First-principles data

At the r²SCAN level, CdGa2Se3Te [P1] shows a hole mass (harmonic mean over directions) of 0.345 m_e.
According to r²SCAN, MoCuZn2 [P4/mmm] has a resistivity times mean free path, ρλ (in the basal plane) of 10.13 10⁻¹⁶ Ω m² and a resistivity times mean free path, ρλ (along c) of 12.23 10⁻¹⁶ Ω m².
According to PET-OMAD-S (machine-learned potential), RbBaP (rubidium barium phosphide) [F-43m, cubic] has a shear modulus (Hill average) of 4.54 GPa, a Young's modulus (Hill average) of 12.66 GPa, an elastic constant C11 of 37.61 GPa, an elastic constant C12 of 10.75 GPa, an elastic constant C44 of 1.74 GPa and a Poisson's ratio (Hill average) of 0.393.
According to r²SCAN, Hf2PtPd [Cmmm] has a density of 15.16 g/cm³, a mean distance to the nearest neighbour of 2.861 Å, a lattice constant a of 6.566 Å, a lattice constant b of 6.567 Å, a lattice constant c of 3.345 Å and a mean distance from the Hf site to its 12 nearest neighbours of 3.002 Å.
According to HSE06, TiMnCoSn intermetallic [F-43m, cubic] ((001)-plane biaxial strain: +1.5%) has a lowest optical phonon at the zone centre (negative if imaginary) of 221.4 cm⁻¹.
According to GFN1-xTB (tight binding), wurtzite germanium carbide has a calculated smallest direct gap of 2.984 eV.
At the GGA-PBEsol level, ZnTa3B8 (zinc tantalum boride) [P6/mmm, hexagonal] (fixed MgTa3B8 cell) shows a mean distance to the nearest neighbour of 1.991 Å and a mean distance from the Zn site to its 12 nearest neighbours of 2.518 Å.
At the TASK level, magnesium boronitride [P4/mmm, tetragonal] (remark: doubtful) shows a hole mass (harmonic mean over directions) of 0.869 m_e.
According to HSE06, TaGeSi [P4/mmm, tetragonal] has a calculated band gap of 0.0 eV. In experiments on TaGeSi (phase not stated), the band gap is 0 eV (metallic, no gap).
According to HSE06+D3(BJ), HfSSe [P3m1, trigonal] ((0001)-plane biaxial strain: -2.4%) has a volume of 21 Å³ per atom.
At the GGA-PBEsol level, Na4H2O2BrCl [Pm] (-3% uniaxial strain along [010]) shows a lowest optical phonon at the zone centre (negative if imaginary) of 65.04 cm⁻¹.
According to r²SCAN, VIn2AsO8 [Amm2, orthorhombic] has a volume of 13 Å³ per atom.